Relaxed structures from a DFT study of Al on Mo's site beside a vacancy of S in free-standing monolayer 2H-MoS2

They can include metastable forms and reference structures, such as a clean host or a free molecule. Learned potentials proposed many of the starting structures, and made any amorphous part.

A slab (AlMo35S71, charge +1, net moment 2 μB), relaxed in HSE06:
107
Lattice="18.902 0 0 -9.451 16.3696 0 0 0 19" pbc="T T F"
S -7.732 15.39 7.852
S 7.731 15.39 7.852
S 3.179 1.835 7.988
S 6.317 1.837 8.014
S 9.451 1.826 8.028
S 12.585 1.837 8.015
S 15.723 1.835 7.988
S -1.614 4.595 7.999
S 1.613 4.595 7.999
S 4.739 4.569 8.037
S 7.88 4.557 8.039
S 11.022 4.557 8.039
S 14.162 4.569 8.037
S -3.159 7.289 8.043
S 0 7.279 8.049
S 3.159 7.29 8.043
S 6.302 7.277 8.04
S 9.451 7.271 8.038
S 12.6 7.277 8.04
S -4.716 9.99 8.03
S -1.572 9.997 8.039
S 1.571 9.997 8.039
S 4.715 9.99 8.03
S 7.867 9.977 8.02
S 11.035 9.977 8.02
S -6.272 12.682 7.987
S -3.133 12.713 8.019
S 0 12.722 8.029
S 3.132 12.713 8.019
S 6.271 12.682 7.987
S 9.451 12.667 7.96
S -4.654 15.436 7.978
S 4.654 15.436 7.978
S -1.559 15.457 8.019
S 1.559 15.457 8.02
S 0 1.72 8.374
Al 9.451 15.91 9.265
Mo -1.639 2.854 9.531
Mo 1.639 2.853 9.531
Mo -4.717 13.633 9.547
Mo 4.716 13.633 9.547
Mo 7.876 13.582 9.493
Mo 11.026 13.582 9.493
Mo -6.232 16.347 9.484
Mo 6.231 16.347 9.484
Mo 6.314 0.005 9.556
Mo 9.451 0.004 9.574
Mo 12.588 0.005 9.556
Mo 4.742 2.739 9.566
Mo 7.88 2.732 9.579
Mo 11.021 2.732 9.579
Mo 14.16 2.739 9.566
Mo 0 5.446 9.585
Mo -3.161 5.478 9.598
Mo 3.161 5.478 9.598
Mo 6.306 5.464 9.591
Mo 9.451 5.459 9.59
Mo 12.595 5.464 9.591
Mo -1.579 8.186 9.593
Mo 1.579 8.186 9.593
Mo 4.729 8.189 9.592
Mo 7.876 8.18 9.585
Mo 11.025 8.18 9.585
Mo 14.172 8.189 9.592
Mo -6.292 10.9 9.567
Mo -3.148 10.908 9.582
Mo 0 10.911 9.586
Mo 3.148 10.908 9.582
Mo 6.292 10.9 9.567
Mo 9.451 10.895 9.554
Mo -1.572 13.638 9.573
Mo 1.572 13.638 9.573
S -7.892 15.534 10.96
S 7.892 15.534 10.96
S 3.12 1.809 11.067
S 6.302 1.818 11.118
S 9.451 1.818 11.128
S 12.599 1.818 11.118
S 15.782 1.809 11.067
S 4.737 4.545 11.131
S 7.88 4.546 11.137
S 11.022 4.546 11.137
S 14.165 4.545 11.131
S -1.58 4.562 11.148
S 1.579 4.562 11.148
S -3.159 7.291 11.147
S 0 7.271 11.134
S 3.159 7.291 11.147
S 6.307 7.281 11.142
S 9.451 7.277 11.138
S 12.595 7.281 11.142
S -4.729 10.012 11.134
S -1.576 10.008 11.138
S 1.576 10.008 11.138
S 4.729 10.012 11.134
S 7.878 10.008 11.119
S 11.024 10.008 11.119
S -6.318 12.739 11.088
S -3.156 12.736 11.117
S 0 12.736 11.128
S 3.156 12.736 11.117
S 6.317 12.739 11.089
S 9.451 12.735 11.07
S -4.72 15.46 11.083
S -1.576 15.463 11.117
S 1.576 15.463 11.118
S 4.72 15.46 11.084

A slab (AlMo35S71, charge +1), relaxed in HSE06:
107
Lattice="18.902 0 0 -9.451 16.3696 0 0 0 19" pbc="T T F"
S -7.732 15.377 7.841
S 7.731 15.377 7.841
S 3.159 1.842 7.996
S 6.311 1.838 8.024
S 9.451 1.826 8.044
S 12.59 1.838 8.024
S 15.743 1.843 7.996
S -1.61 4.608 7.979
S 1.61 4.608 7.979
S 4.739 4.566 8.046
S 14.163 4.566 8.046
S 0 7.295 8.042
S -4.716 9.988 8.045
S -1.574 10.006 8.047
S 1.573 10.006 8.046
S 4.716 9.988 8.044
S 7.865 9.969 8.038
S 11.037 9.969 8.038
S 9.451 12.648 7.967
S -6.273 12.677 7.998
S -3.136 12.718 8.032
S 0 12.728 8.04
S 3.135 12.718 8.032
S 6.273 12.677 7.998
S -4.663 15.438 7.985
S 4.663 15.438 7.984
S -1.563 15.461 8.034
S 1.562 15.461 8.034
S 7.879 4.555 8.057
S 11.023 4.555 8.057
S -3.16 7.291 8.052
S 3.16 7.291 8.052
S 6.301 7.273 8.056
S 9.451 7.265 8.057
S 12.6 7.273 8.056
S 0 1.687 8.341
Al 9.451 15.892 9.243
Mo -1.583 2.882 9.501
Mo 1.582 2.882 9.501
Mo 7.886 13.574 9.498
Mo 11.016 13.574 9.498
Mo -6.251 16.35 9.484
Mo 6.251 16.35 9.484
Mo 6.303 0.008 9.566
Mo 9.451 0.005 9.588
Mo 12.599 0.008 9.566
Mo 4.729 2.738 9.569
Mo 7.875 2.729 9.594
Mo 11.027 2.729 9.594
Mo 14.172 2.738 9.569
Mo 0 5.446 9.567
Mo -3.149 5.471 9.601
Mo 3.149 5.471 9.601
Mo 6.301 5.461 9.606
Mo 9.451 5.454 9.609
Mo 12.601 5.461 9.606
Mo -4.727 8.185 9.606
Mo -1.58 8.191 9.596
Mo 1.579 8.191 9.596
Mo 4.727 8.185 9.606
Mo 7.875 8.174 9.604
Mo 11.027 8.174 9.604
Mo -6.291 10.897 9.583
Mo -3.149 10.911 9.594
Mo 0 10.914 9.596
Mo 3.149 10.911 9.594
Mo 6.291 10.897 9.582
Mo 9.451 10.885 9.569
Mo -4.722 13.637 9.558
Mo -1.574 13.642 9.585
Mo 1.574 13.642 9.585
Mo 4.722 13.637 9.558
S -7.91 15.544 10.958
S 7.909 15.543 10.958
S 3.064 1.832 11.053
S 6.285 1.817 11.129
S 9.451 1.817 11.143
S 12.616 1.817 11.129
S 15.838 1.832 11.053
S 4.723 4.538 11.139
S 14.179 4.538 11.139
S 0 7.265 11.129
S -4.726 10.01 11.148
S -1.575 10.008 11.146
S 1.575 10.008 11.146
S 4.726 10.01 11.148
S 7.875 10.003 11.136
S 11.026 10.003 11.136
S -6.323 12.742 11.099
S -3.16 12.741 11.129
S 0 12.739 11.139
S 3.16 12.741 11.128
S 6.323 12.742 11.099
S 9.451 12.727 11.082
S -4.739 15.47 11.09
S -1.583 15.467 11.128
S 1.583 15.467 11.128
S 4.738 15.47 11.09
S 7.874 4.541 11.153
S 11.028 4.541 11.153
S -1.55 4.555 11.15
S 1.55 4.555 11.15
S -3.15 7.283 11.154
S 3.15 7.283 11.153
S 6.301 7.276 11.159
S 9.451 7.271 11.158
S 12.601 7.276 11.159

A slab (AlMo35S71, charge +1, net moment 4 μB), relaxed in HSE06:
107
Lattice="18.902 0 0 -9.451 16.3696 0 0 0 19" pbc="T T F"
S -7.74 15.379 7.862
S 7.739 15.378 7.86
S 3.17 1.847 7.984
S 6.317 1.835 8.019
S 9.451 1.827 8.031
S 12.584 1.835 8.019
S 15.732 1.846 7.982
S -1.598 4.585 7.986
S 1.599 4.584 7.987
S 4.735 4.568 8.033
S 7.879 4.555 8.041
S 11.022 4.555 8.04
S 14.167 4.568 8.031
S -3.156 7.284 8.036
S 0 7.286 8.036
S 3.156 7.283 8.037
S 6.301 7.274 8.039
S 9.451 7.271 8.039
S 12.6 7.274 8.038
S -4.712 9.986 8.028
S -1.571 9.999 8.032
S 1.571 9.999 8.033
S 4.712 9.985 8.029
S 7.868 9.982 8.018
S 11.033 9.983 8.018
S -6.245 12.674 7.974
S -3.126 12.716 8.017
S 0 12.725 8.027
S 3.126 12.716 8.018
S 6.244 12.673 7.975
S 9.451 12.702 7.975
S -4.654 15.444 7.973
S 4.654 15.444 7.973
S -1.557 15.459 8.021
S 1.556 15.459 8.02
S 0 1.763 8.195
Al 9.449 16.069 9.234
Mo -1.61 2.84 9.528
Mo 1.609 2.84 9.529
Mo 9.451 10.906 9.55
Mo -7.812 13.585 9.491
Mo -4.712 13.635 9.544
Mo 4.712 13.635 9.543
Mo 7.812 13.585 9.49
Mo -6.224 16.362 9.485
Mo 6.225 16.362 9.484
Mo 6.316 0.002 9.559
Mo 9.451 0.004 9.577
Mo 12.586 0.002 9.558
Mo 4.734 2.74 9.563
Mo 7.879 2.732 9.582
Mo 11.022 2.732 9.582
Mo 14.168 2.74 9.561
Mo 0 5.447 9.565
Mo -3.153 5.468 9.585
Mo 3.152 5.467 9.587
Mo 6.303 5.462 9.59
Mo 9.451 5.46 9.591
Mo 12.599 5.462 9.589
Mo -4.726 8.183 9.587
Mo -1.578 8.187 9.585
Mo 1.578 8.186 9.586
Mo 4.726 8.183 9.589
Mo 7.875 8.184 9.584
Mo 11.027 8.184 9.583
Mo -6.291 10.901 9.565
Mo -3.145 10.908 9.578
Mo 0 10.911 9.582
Mo 3.145 10.908 9.578
Mo 6.29 10.901 9.565
Mo -1.569 13.641 9.573
Mo 1.569 13.641 9.573
S -7.917 15.535 10.939
S 7.915 15.534 10.94
S 9.451 12.765 11.042
S 3.11 1.806 11.057
S 6.297 1.818 11.118
S 9.451 1.82 11.131
S 12.605 1.819 11.117
S 15.791 1.805 11.056
S 4.728 4.545 11.129
S 7.877 4.547 11.138
S 11.025 4.547 11.137
S 14.175 4.545 11.128
S -1.558 4.551 11.138
S 1.557 4.55 11.139
S -3.151 7.281 11.137
S 0 7.268 11.123
S 3.151 7.281 11.138
S 6.304 7.279 11.14
S 9.451 7.281 11.136
S 12.598 7.279 11.139
S -4.724 10.006 11.128
S -1.575 10.005 11.133
S 1.574 10.005 11.133
S 4.724 10.006 11.129
S 7.88 10.014 11.117
S 11.022 10.014 11.117
S -6.293 12.736 11.096
S -3.152 12.736 11.114
S 0 12.734 11.127
S 3.151 12.736 11.114
S 6.292 12.736 11.096
S -4.721 15.461 11.088
S -1.575 15.462 11.121
S 1.575 15.462 11.12
S 4.722 15.461 11.086

A slab (AlMo35S71, charge +1, net moment 2 μB), relaxed in HSE06:
107
Lattice="18.902 0 0 -9.451 16.3696 0 0 0 19" pbc="T T F"
S -7.752 15.388 7.863
S 7.733 15.376 7.866
S 6.327 1.841 8.006
S 9.452 1.83 8.021
S 12.58 1.841 8.006
S 15.71 1.844 7.971
S 3.207 1.859 7.966
S -1.612 4.583 7.978
S 1.617 4.57 7.983
S 4.748 4.576 8.027
S 7.884 4.563 8.032
S 11.022 4.563 8.033
S 14.16 4.573 8.028
S -3.157 7.285 8.033
S 0.002 7.269 8.03
S 3.157 7.284 8.029
S 6.305 7.282 8.034
S 9.452 7.279 8.036
S 12.599 7.282 8.035
S -4.714 9.99 8.026
S -1.572 9.994 8.027
S 1.57 9.994 8.026
S 4.712 9.985 8.024
S 7.87 9.988 8.017
S 11.033 9.989 8.017
S -6.249 12.681 7.976
S -3.129 12.718 8.01
S -0.002 12.722 8.017
S 3.124 12.713 8.009
S 6.244 12.672 7.973
S 9.452 12.703 7.977
S 4.647 15.44 7.963
S -4.66 15.452 7.966
S -1.557 15.459 8.007
S 1.554 15.459 8.008
S -0.001 1.698 8.337
Al 9.448 15.987 9.283
Mo 3.216 0.031 9.466
Mo 6.32 0.005 9.545
Mo 12.582 0.005 9.545
Mo -1.632 2.837 9.502
Mo 1.649 2.807 9.506
Mo -7.814 13.596 9.495
Mo -4.713 13.64 9.538
Mo 4.707 13.635 9.537
Mo 7.81 13.581 9.493
Mo 6.22 16.364 9.469
Mo 9.45 0.005 9.564
Mo 4.751 2.747 9.554
Mo 7.884 2.738 9.572
Mo 11.022 2.736 9.572
Mo 14.157 2.743 9.554
Mo 0.005 5.428 9.561
Mo -3.155 5.471 9.584
Mo 3.156 5.473 9.581
Mo 6.311 5.47 9.584
Mo 9.453 5.465 9.586
Mo 12.596 5.469 9.585
Mo -4.726 8.186 9.585
Mo -1.577 8.18 9.579
Mo 1.579 8.18 9.578
Mo 4.726 8.184 9.584
Mo 7.876 8.189 9.582
Mo 11.028 8.19 9.582
Mo -6.291 10.906 9.564
Mo -3.144 10.91 9.572
Mo -0.001 10.908 9.574
Mo 3.142 10.906 9.571
Mo 6.287 10.9 9.563
Mo 9.452 10.91 9.552
Mo -1.569 13.642 9.562
Mo 1.567 13.64 9.562
S 9.451 12.766 11.047
S -7.903 15.543 10.951
S 7.876 15.526 10.953
S 3.136 1.825 11.067
S 6.308 1.818 11.108
S 9.452 1.82 11.121
S 12.599 1.818 11.108
S 15.784 1.815 11.053
S -1.564 4.541 11.126
S 1.575 4.53 11.12
S 11.024 4.549 11.131
S 14.169 4.547 11.122
S 4.736 4.552 11.119
S 7.881 4.55 11.132
S -3.151 7.282 11.135
S 0.003 7.251 11.113
S 3.151 7.28 11.135
S 6.305 7.284 11.136
S 9.452 7.284 11.134
S 12.598 7.284 11.137
S -4.722 10.011 11.125
S -1.573 10.002 11.126
S 1.572 10 11.125
S 4.72 10.006 11.125
S 7.879 10.017 11.116
S 11.023 10.018 11.117
S -6.289 12.742 11.093
S -3.151 12.741 11.106
S -0.002 12.734 11.116
S 3.146 12.736 11.106
S 6.284 12.732 11.093
S -4.73 15.481 11.067
S -1.576 15.464 11.109
S 1.573 15.463 11.108
S 4.715 15.468 11.073

A slab (AlMo35S71, net moment 3 μB), relaxed in HSE06:
107
Lattice="18.902 0 0 -9.451 16.3696 0 0 0 19" pbc="T T F"
S -7.729 15.393 7.848
S 7.732 15.394 7.852
S 3.159 1.846 7.999
S 6.313 1.832 8.032
S 9.45 1.824 8.045
S 12.588 1.831 8.031
S 15.741 1.844 7.997
S -1.595 4.591 7.996
S 1.596 4.587 7.999
S 4.731 4.564 8.046
S 14.171 4.564 8.044
S -3.155 7.288 8.045
S 0 7.291 8.046
S 3.155 7.286 8.047
S 6.299 7.272 8.048
S 9.45 7.268 8.046
S 12.602 7.273 8.047
S -4.714 9.991 8.034
S -1.571 10.003 8.042
S 1.571 10.002 8.043
S 4.713 9.99 8.035
S 7.865 9.978 8.025
S 11.036 9.978 8.025
S -6.27 12.686 7.989
S -3.131 12.717 8.027
S 0 12.726 8.038
S 3.131 12.717 8.027
S 6.269 12.686 7.989
S 9.451 12.674 7.962
S -4.654 15.441 7.987
S 4.655 15.44 7.988
S -1.559 15.458 8.034
S 1.558 15.458 8.034
S 7.877 4.552 8.052
S 11.024 4.552 8.051
S -0.001 1.745 8.241
Al 9.454 15.991 9.229
Mo 1.604 2.847 9.543
Mo -1.608 2.85 9.54
Mo 7.876 13.587 9.491
Mo 11.025 13.588 9.49
Mo -6.235 16.351 9.493
Mo 6.235 16.351 9.494
Mo 6.314 0.001 9.571
Mo 9.451 0.002 9.589
Mo 12.587 0 9.571
Mo 4.73 2.736 9.574
Mo 7.877 2.73 9.593
Mo 11.025 2.73 9.593
Mo 14.171 2.736 9.573
Mo -3.151 5.474 9.595
Mo 0 5.457 9.577
Mo 3.15 5.473 9.598
Mo 6.3 5.46 9.599
Mo 9.451 5.457 9.6
Mo 12.601 5.46 9.598
Mo -4.726 8.188 9.595
Mo -1.578 8.191 9.594
Mo 1.578 8.191 9.595
Mo 4.725 8.187 9.596
Mo 7.875 8.18 9.591
Mo 11.027 8.18 9.59
Mo -6.291 10.903 9.569
Mo -3.148 10.91 9.586
Mo 0 10.913 9.592
Mo 3.147 10.91 9.587
Mo 6.29 10.903 9.57
Mo 9.451 10.898 9.554
Mo -4.717 13.635 9.552
Mo -1.571 13.639 9.583
Mo 1.571 13.639 9.584
Mo 4.716 13.634 9.553
S -7.918 15.545 10.947
S 7.921 15.546 10.944
S 3.102 1.801 11.067
S 6.293 1.816 11.129
S 9.451 1.818 11.141
S 12.609 1.816 11.128
S 15.799 1.801 11.066
S 4.724 4.543 11.138
S 7.875 4.546 11.146
S 11.027 4.546 11.145
S 14.178 4.543 11.135
S -3.153 7.287 11.145
S -0.001 7.276 11.133
S 3.152 7.286 11.147
S 6.303 7.28 11.146
S 9.451 7.279 11.143
S 12.599 7.28 11.144
S -4.729 10.012 11.135
S -1.577 10.009 11.141
S 1.576 10.009 11.142
S 4.728 10.012 11.137
S 7.878 10.012 11.12
S 11.024 10.012 11.119
S -6.322 12.745 11.089
S -3.159 12.736 11.123
S 0 12.734 11.137
S 3.158 12.736 11.124
S 6.322 12.745 11.09
S 9.451 12.742 11.066
S -4.727 15.456 11.095
S -1.577 15.459 11.131
S 1.577 15.459 11.132
S 4.726 15.456 11.095
S -1.559 4.562 11.151
S 1.557 4.562 11.152

A slab (AlMo35S71, net moment 1 μB), relaxed in HSE06:
107
Lattice="18.902 0 0 -9.451 16.3696 0 0 0 19" pbc="T T F"
S -7.752 15.394 7.851
S 7.736 15.384 7.856
S 3.187 1.847 7.981
S 6.319 1.837 8.018
S 9.453 1.828 8.036
S 12.589 1.838 8.02
S 15.728 1.837 7.986
S -1.607 4.592 7.987
S 1.611 4.589 7.986
S 4.74 4.574 8.037
S 7.882 4.559 8.047
S 11.025 4.558 8.048
S 14.167 4.569 8.041
S -3.157 7.29 8.046
S 0.001 7.287 8.036
S 3.157 7.292 8.04
S 6.302 7.279 8.047
S 9.453 7.273 8.049
S 12.603 7.278 8.05
S -4.716 9.993 8.038
S -1.574 10.002 8.039
S 1.57 10.003 8.037
S 4.714 9.99 8.034
S 7.867 9.98 8.03
S 11.037 9.981 8.032
S -6.275 12.69 7.994
S -3.137 12.72 8.025
S -0.002 12.726 8.031
S 3.131 12.716 8.022
S 6.269 12.681 7.99
S 9.453 12.67 7.974
S -4.667 15.445 7.979
S 4.656 15.437 7.979
S -1.561 15.459 8.023
S 1.558 15.459 8.023
S 0.004 1.687 8.35
Al 9.45 15.911 9.281
Mo 3.209 0.013 9.477
Mo -1.602 2.845 9.507
Mo 1.618 2.833 9.506
Mo 4.715 13.634 9.549
Mo 7.868 13.579 9.5
Mo 11.028 13.586 9.502
Mo 6.237 16.354 9.48
Mo 6.311 0.004 9.558
Mo 9.45 0.004 9.578
Mo 12.589 0.004 9.559
Mo 4.739 2.745 9.561
Mo 7.88 2.733 9.585
Mo 11.026 2.732 9.586
Mo 14.169 2.74 9.565
Mo 0.006 5.448 9.565
Mo -3.15 5.474 9.595
Mo 3.152 5.478 9.59
Mo 6.305 5.466 9.595
Mo 9.453 5.46 9.599
Mo 12.602 5.464 9.598
Mo -4.725 8.189 9.598
Mo -1.576 8.188 9.59
Mo 1.578 8.189 9.587
Mo 4.724 8.188 9.595
Mo 7.876 8.182 9.594
Mo 11.029 8.181 9.596
Mo -6.29 10.907 9.576
Mo -3.148 10.912 9.586
Mo -0.001 10.914 9.586
Mo 3.145 10.91 9.583
Mo 6.288 10.901 9.573
Mo 9.45 10.896 9.563
Mo -4.723 13.641 9.551
Mo -1.573 13.642 9.576
Mo 1.57 13.64 9.576
S 7.887 15.53 10.965
S -7.914 15.557 10.965
S 3.11 1.823 11.061
S 6.295 1.818 11.117
S 9.451 1.818 11.133
S 12.61 1.816 11.12
S 15.807 1.813 11.055
S -1.552 4.548 11.136
S 1.564 4.544 11.132
S 4.726 4.547 11.128
S 7.876 4.546 11.142
S 11.028 4.545 11.143
S 14.179 4.542 11.133
S -3.148 7.285 11.146
S 0.003 7.264 11.124
S 3.149 7.284 11.144
S 6.301 7.281 11.146
S 9.452 7.278 11.146
S 12.602 7.28 11.149
S -4.725 10.015 11.139
S -1.574 10.007 11.137
S 1.573 10.007 11.136
S 4.723 10.011 11.136
S 7.874 10.01 11.126
S 11.026 10.012 11.128
S -3.159 12.743 11.119
S -0.001 12.737 11.129
S 3.154 12.738 11.118
S 6.311 12.74 11.096
S 9.451 12.74 11.075
S -6.317 12.75 11.097
S -4.739 15.476 11.08
S -1.581 15.465 11.121
S 1.577 15.463 11.12
S 4.727 15.465 11.082

A slab (AlMo35S71, charge +2, net moment 3 μB), relaxed in HSE06:
107
Lattice="18.902 0 0 -9.451 16.3696 0 0 0 19" pbc="T T F"
S -7.74 15.375 7.859
S 7.739 15.375 7.86
S 3.188 1.835 7.976
S 6.319 1.84 8.003
S 9.45 1.828 8.013
S 12.581 1.84 8.003
S 15.713 1.835 7.976
S -1.618 4.589 7.99
S 1.618 4.588 7.99
S 4.743 4.572 8.026
S 7.882 4.559 8.028
S 11.019 4.56 8.027
S 14.158 4.572 8.025
S -3.16 7.285 8.034
S 0 7.271 8.041
S 3.16 7.284 8.035
S 6.303 7.277 8.031
S 9.451 7.274 8.029
S 12.598 7.278 8.03
S -4.714 9.985 8.022
S -1.571 9.992 8.028
S 1.57 9.991 8.028
S 4.713 9.984 8.023
S 7.869 9.981 8.013
S 11.033 9.981 8.012
S -6.249 12.67 7.97
S -3.128 12.711 8.009
S 0 12.72 8.016
S 3.127 12.711 8.009
S 6.247 12.668 7.97
S 9.451 12.693 7.971
S -4.653 15.438 7.962
S 4.652 15.437 7.961
S -1.558 15.457 8.006
S 1.556 15.457 8.006
S -0.001 1.736 8.343
Al 9.451 15.98 9.266
Mo 6.314 0.005 9.544
Mo 12.586 0.005 9.543
Mo 1.646 2.85 9.526
Mo -1.648 2.852 9.527
Mo 9.451 10.903 9.548
Mo -7.814 13.576 9.491
Mo -4.713 13.634 9.537
Mo 4.712 13.634 9.537
Mo 7.814 13.574 9.49
Mo -6.218 16.357 9.475
Mo 6.217 16.357 9.475
Mo 9.45 0.006 9.561
Mo 4.746 2.743 9.557
Mo 7.883 2.733 9.568
Mo 11.018 2.733 9.567
Mo 14.155 2.743 9.556
Mo 0 5.434 9.576
Mo 3.164 5.472 9.59
Mo 6.309 5.465 9.583
Mo 9.451 5.461 9.581
Mo 12.592 5.465 9.582
Mo 15.738 5.473 9.589
Mo -1.579 8.181 9.584
Mo 1.579 8.181 9.585
Mo 4.73 8.184 9.585
Mo 7.876 8.183 9.578
Mo 11.026 8.183 9.578
Mo 14.171 8.185 9.584
Mo -6.292 10.898 9.561
Mo -3.145 10.905 9.572
Mo 0 10.908 9.576
Mo 3.145 10.904 9.573
Mo 6.291 10.897 9.561
Mo -1.569 13.639 9.562
Mo 1.568 13.639 9.562
S 9.451 12.755 11.045
S -7.892 15.526 10.952
S 7.89 15.524 10.951
S 3.131 1.807 11.059
S 6.307 1.819 11.107
S 9.451 1.819 11.119
S 12.594 1.819 11.107
S 15.769 1.808 11.059
S 4.742 4.547 11.125
S 7.882 4.546 11.129
S 11.02 4.546 11.128
S 14.159 4.548 11.124
S -1.582 4.555 11.141
S 1.581 4.553 11.141
S -3.16 7.287 11.139
S 0 7.263 11.126
S 3.159 7.286 11.14
S 6.308 7.28 11.136
S 9.451 7.278 11.131
S 12.594 7.28 11.135
S -4.725 10.007 11.126
S -1.574 10.003 11.129
S 1.574 10.003 11.13
S 4.724 10.006 11.126
S 7.88 10.009 11.114
S 11.022 10.009 11.114
S -6.29 12.73 11.093
S -3.15 12.736 11.107
S -0.001 12.735 11.118
S 3.149 12.735 11.107
S 6.289 12.73 11.093
S -4.716 15.462 11.077
S -1.575 15.464 11.107
S 1.574 15.464 11.106
S 4.714 15.462 11.076

A slab (AlMo35S71, charge -1), relaxed in r2SCAN+rVV10:
107
Lattice="19.0338 0 0 -9.5169 16.4837 0 0 0 19" pbc="T T F"
S -7.815 15.502 7.855
S 7.815 15.502 7.855
S 6.362 1.846 8.002
S 9.517 1.837 8.017
S 12.671 1.846 8.002
S 3.214 1.86 7.956
S 15.819 1.859 7.956
S -1.619 4.597 7.982
S 1.618 4.597 7.982
S 4.769 4.606 8.024
S 7.934 4.59 8.029
S 11.099 4.59 8.03
S 14.264 4.605 8.024
S -3.175 7.334 8.025
S -0.001 7.32 8.022
S 3.175 7.334 8.025
S 6.344 7.331 8.032
S 9.517 7.328 8.034
S 12.689 7.331 8.032
S -4.746 10.059 8.02
S -1.582 10.063 8.02
S 1.581 10.063 8.02
S 4.745 10.059 8.019
S 7.922 10.058 8.016
S 11.111 10.058 8.016
S -6.309 12.776 7.974
S -3.154 12.802 8.005
S 0 12.808 8.011
S 3.154 12.803 8.005
S 6.309 12.776 7.973
S 9.517 12.779 7.971
S -4.699 15.551 7.963
S -1.57 15.561 8.002
S 1.569 15.561 8.002
S 4.698 15.551 7.963
S 0 1.662 8.415
Al 9.517 15.999 9.314
Mo 3.238 0.027 9.47
Mo 15.795 0.027 9.47
Mo 1.648 2.814 9.508
Mo 17.385 2.813 9.507
Mo -7.901 13.684 9.501
Mo -4.748 13.728 9.54
Mo 4.747 13.728 9.54
Mo 7.9 13.684 9.501
Mo -3.156 16.48 9.547
Mo 3.155 16.48 9.547
Mo 4.772 2.759 9.554
Mo 7.934 2.751 9.574
Mo 11.099 2.751 9.574
Mo 14.261 2.759 9.554
Mo -3.171 5.512 9.585
Mo 0 5.472 9.561
Mo 3.17 5.512 9.584
Mo 6.348 5.504 9.586
Mo 9.517 5.499 9.589
Mo 12.685 5.503 9.587
Mo -4.754 8.243 9.587
Mo -1.587 8.237 9.58
Mo 1.586 8.237 9.58
Mo 4.754 8.243 9.586
Mo 7.928 8.244 9.585
Mo 11.105 8.244 9.586
Mo -6.328 10.982 9.566
Mo -3.164 10.982 9.574
Mo 0 10.983 9.575
Mo 3.164 10.982 9.574
Mo 6.328 10.982 9.566
Mo 9.516 10.981 9.557
Mo -1.581 13.732 9.564
Mo 1.58 13.731 9.564
Mo 0 16.481 9.566
S -7.95 15.645 10.974
S 7.95 15.646 10.974
S 3.148 1.826 11.069
S 6.343 1.825 11.114
S 9.516 1.827 11.128
S 12.69 1.825 11.114
S 15.885 1.825 11.069
S -1.574 4.556 11.128
S 1.573 4.556 11.128
S 4.759 4.577 11.127
S 7.93 4.576 11.139
S 11.102 4.576 11.14
S 14.275 4.577 11.128
S -3.169 7.33 11.145
S 0 7.302 11.123
S 3.168 7.33 11.145
S 6.343 7.332 11.144
S 9.516 7.333 11.143
S 12.69 7.332 11.145
S -4.753 10.08 11.135
S -1.583 10.07 11.134
S 1.582 10.07 11.134
S 4.752 10.08 11.135
S 7.929 10.087 11.126
S 11.104 10.087 11.125
S -6.345 12.832 11.102
S -3.175 12.825 11.115
S 0 12.82 11.125
S 3.174 12.825 11.115
S 6.344 12.832 11.102
S 9.517 12.84 11.072
S -4.766 15.579 11.075
S -1.588 15.566 11.117
S 1.587 15.566 11.117
S 4.766 15.579 11.076

A slab (AlMo35S71, charge -1, net moment 2 μB), relaxed in r2SCAN+rVV10:
107
Lattice="19.0338 0 0 -9.5169 16.4837 0 0 0 19" pbc="T T F"
S -7.813 15.51 7.84
S 7.793 15.495 7.851
S 6.36 1.845 8.02
S 9.517 1.835 8.038
S 12.674 1.838 8.02
S 15.844 1.847 7.973
S 3.199 1.868 7.975
S -1.591 4.64 7.965
S 1.614 4.597 7.997
S 4.767 4.602 8.039
S 7.934 4.586 8.047
S 11.103 4.583 8.045
S 14.273 4.594 8.031
S -3.175 7.346 8.033
S 0.007 7.341 8.035
S 3.175 7.332 8.042
S 6.344 7.326 8.046
S 9.519 7.322 8.045
S 12.692 7.326 8.042
S -4.749 10.067 8.031
S -1.583 10.074 8.035
S 1.581 10.071 8.037
S 4.744 10.056 8.034
S 7.922 10.051 8.025
S 11.113 10.054 8.025
S -6.318 12.785 7.986
S -3.158 12.81 8.022
S -0.003 12.813 8.031
S 3.149 12.801 8.021
S 6.307 12.77 7.983
S 9.518 12.77 7.965
S 4.686 15.542 7.98
S -4.699 15.555 7.973
S -1.571 15.564 8.023
S 1.566 15.562 8.025
S -0.003 1.709 8.265
Al 9.516 16.089 9.251
Mo 3.234 0.023 9.477
Mo 1.618 2.815 9.52
Mo -1.625 2.874 9.506
Mo 7.916 13.68 9.498
Mo 11.106 13.695 9.498
Mo 6.279 16.462 9.491
Mo 7.933 2.749 9.593
Mo 11.105 2.746 9.593
Mo 14.274 2.747 9.561
Mo 4.767 2.758 9.568
Mo -3.164 5.513 9.581
Mo 0.007 5.49 9.569
Mo 3.166 5.507 9.599
Mo 6.347 5.501 9.602
Mo 9.52 5.495 9.603
Mo 12.695 5.497 9.596
Mo -4.755 8.247 9.596
Mo -1.586 8.248 9.591
Mo 1.59 8.247 9.596
Mo 4.755 8.24 9.602
Mo 7.931 8.24 9.597
Mo 11.107 8.24 9.595
Mo -6.334 10.988 9.576
Mo -3.169 10.989 9.588
Mo -0.002 10.989 9.594
Mo 3.165 10.983 9.591
Mo 6.33 10.978 9.576
Mo 9.517 10.979 9.563
Mo -4.756 13.737 9.553
Mo -1.584 13.735 9.584
Mo 1.578 13.732 9.585
Mo 4.744 13.723 9.555
Mo -3.161 16.48 9.565
Mo -0.003 16.482 9.588
Mo 3.155 16.479 9.569
S 7.965 15.642 10.956
S -7.994 15.69 10.952
S 3.13 1.832 11.076
S 6.336 1.825 11.131
S 9.518 1.828 11.148
S 12.705 1.826 11.133
S 15.929 1.81 11.064
S -1.558 4.578 11.144
S 1.561 4.558 11.142
S 4.755 4.574 11.143
S 14.291 4.568 11.133
S -3.168 7.33 11.149
S 0.002 7.318 11.136
S -4.759 10.085 11.146
S -1.588 10.076 11.149
S 4.756 10.078 11.149
S 7.932 10.084 11.134
S 11.104 10.086 11.134
S -6.365 12.848 11.104
S -3.185 12.831 11.131
S -0.004 12.822 11.146
S 3.175 12.822 11.134
S 6.355 12.831 11.106
S 9.518 12.84 11.079
S -4.777 15.583 11.093
S -1.594 15.568 11.138
S 1.585 15.565 11.139
S 4.758 15.562 11.1
S 7.932 4.576 11.156
S 11.111 4.575 11.153
S 3.168 7.328 11.16
S 6.346 7.33 11.158
S 9.52 7.33 11.155
S 12.694 7.328 11.153
S 1.583 10.076 11.152
